Q: What does perturbation theory (r2SCAN) give for Ag2ZnSiTe4 (I-4) (temperature: 300, bands: hse06, carriers: electrons, doping: 19)?
A: The electronic relative permittivity εel provided to AMSET is 9.3.

Q: What does perturbation theory (r2SCAN+U) give for Cu2MoO4 (P2/c) (temperature: 900, bands: hse06, carriers: electrons, doping: 19)?
A: The electronic relative permittivity εel provided to AMSET is 7.6.

Task: estimate the perturbation theory (r2SCAN) result for BaPdS2 (Cmcm).
Answer: electronic relative permittivity εel provided to AMSET 7.0

Task: estimate the perturbation theory (r2SCAN) result for RuInGa2 (No. 31) (temperature: 300, bands: hse06, carriers: holes, doping: 19).
Answer: electronic relative permittivity εel provided to AMSET 19.0